| Crystal | Symmetry | System | Functional | Energy relative to the rutile structure [meV/atom] |
|---|---|---|---|---|
| cubic bismuth dioxide | - | - | MACE-MPA-0 (machine-learned potential) | 81.72 |
| PbO2 | Fm-3m | - | MACE-MPA-0 (machine-learned potential) | 73.63 |
| calcium hydride | Fm-3m | CaF2-type starting structure | PBEsol | -111.8 |